Computed values

Q: What does DFT-r2SCAN give for potassium palladium zirconium fluoride (KPdZrF7) (Pnna)?
A: The energy separation to the next valence band of the same spin is 0.00 eV.

Q: What does DFT-r2SCAN give for francium sodium ytterbium fluoride (Fr2NaYbF6) (Fm-3m)?
A: The energy separation to the next valence band of the same spin is 0.00 eV and the separation of the valence-band edges of the two spin channels is 0.93 eV.

Q: What does r²SCAN+rVV10 give for rubidium neptunium plutonium telluride (Rb3Np2PuTe6) (P-31m)?
A: The energy separation to the next valence band of the same spin is 0.07 eV.

Task: estimate the r²SCAN+rVV10 result for thallium bismuth plutonium selenide (Tl2BiPuSe4) (P2/m).
Answer: energy separation to the next valence band of the same spin 0.00 eV

Q: What does DFT-r2SCAN give for Sr4Cu2WMoO12 (P4/m)?
A: The energy separation to the next valence band of the same spin is 0.03 eV.

Task: estimate the r²SCAN+U result for Li8Mn2Fe2O11 (P1).
Answer: energy separation to the next valence band of the same spin 0.04 eV

Q: What does r²SCAN+U give for sodium chromium hafnium oxide (NaCrHfO4) (Imma)?
A: The energy separation to the next valence band of the same spin is 0.00 eV.

Q: What does DFT-r2SCAN give for AgCd2TeO6 (P1)?
A: The energy separation to the next valence band of the same spin is 0.31 eV.

Task: estimate the DFT-r2SCAN result for CaGdO(BO3) (Pnma).
Answer: energy separation to the next valence band of the same spin 0.00 eV

Q: What does DFT-r2SCAN give for BaCu2V2O8 (I-42d)?
A: The energy separation to the next valence band of the same spin is 0.00 eV.

Q: What does r²SCAN+U+rVV10 give for iron iridium chloride (FeIrCl6) (P-31c)?
A: The energy separation to the next valence band of the same spin is 0.01 eV.

Q: What does DFT-r2SCAN give for barium erbium neptunium oxide (Ba3ErNp2O9) (Cm)?
A: The energy separation to the next valence band of the same spin is 0.05 eV.